Ga₂In₂PAs₃ (Cm), (010) surface plane, thickness t = 8.2 Å by PW91 => calculated bandgap energy 1.22 eV
Al2AsBi (R3m), (11-20) surface, 8.6 Å film by hybrid DFT (HSE06) => calculated bandgap energy 1.27 eV
AlB₂P₃ (Cmc2₁), (110) surface plane, thickness t = 5.2 Å by PBE0@PBE => calculated bandgap energy 2.26 eV
SiO₂, thin (0001)-oriented layer, slab thickness of about 9 Å by revTPSS => calculated bandgap energy 3.97 eV
TiAsCl (P3m1), atomically thin sheet, thickness of 2 layers by HSEsol => calculated bandgap energy 0.84 eV
YLaGeI₂ (R3m), atomically thin sheet, thickness of 2 layers by LDA (VWN) (remark: doubtful: the gap is so narrow that the bands may be crossed or inverted) => calculated bandgap energy 0.06 eV
Mg₃P₂ (P3̄m1), (112̄0) surface plane, thickness t = 8.3 Å by HSE06@PBE => calculated bandgap energy 1.62 eV; vs experiment: bulk Mg3P2 (Ia-3): band gap 1.6 eV (approximate value)
chalcopyrite CdSiAs₂, (110) surface plane, thickness t = 4.2 Å by HSE06@PBE => calculated bandgap energy 1.63 eV; vs experiment: bulk CdSiAs2 (chalcopyrite, I-42d): band gap 1.55 eV (298 K, direct)